## SiSn in I212121
PET-OMat-S (machine-learned potential) results
volume per atom: 27.6 Å³ per atom

## ordered YSc0.5In0.5N2 in I-4m2
PET-OMat-S+D3(BJ) (machine-learned potential) results
volume per atom: 13.3 Å³ per atom

## Ge4Si3C in Cm
DFT-PBEsol results
volume per atom: 18.7 Å³ per atom

## ordered Hf0.5Ti0.5Se2 in P-4m2
MACE-MPA-0 (machine-learned potential) results
frequency of the lowest Γ-point optical mode (negative values denote imaginary frequencies): -53.53 cm-1

## Ga3V3N8 in P-6, -1.6% [11-20] uniaxial strain
revPBE results
remark: doubtful: it includes the strain energy of another functional's geometry
energy relative to the unstrained structure: 3.606 meV per atom

## ordered ScMg0.5Cd0.5GaO4 in Pm
DFT-PBEsol results
cell length a: 5.781 Å
cell length b: 3.305 Å
lattice parameter c: 8.847 Å
calculated density: 4.971 g/cc
average nearest-neighbour interatomic distance: 1.986 Å
β (conventional cell): 102.5 degrees

## CoCu in P3m1
MACE-MPA-0 (machine-learned potential) results
volume per atom: 11.4 Å³ per atom

## rocksalt lead telluride in Fm-3m
DFT-HSE06 results
calculated minimum direct energy gap: 1.239 eV
experiment: smallest direct gap 0.32 eV (rocksalt, 300 K)

## Sn2Si3CGe4 in R3m
GFN1-xTB (tight binding) results
bulk modulus K: 82 GPa

## In2GaSb3 in Imm2
DFT-r2SCAN results
remark: doubtful: the gap is so narrow that the bands may be crossed or inverted
calculated Eg: 0.03 eV

## AgLiTe in Pnma
DFT (LDA) results
remark: doubtful: it includes the strain energy of another functional's geometry
formation enthalpy: -0.44 eV atom⁻¹

## GePb5C5Sn in Cm
DFT (LDA) results
volume per atom: 18.4 Å³ per atom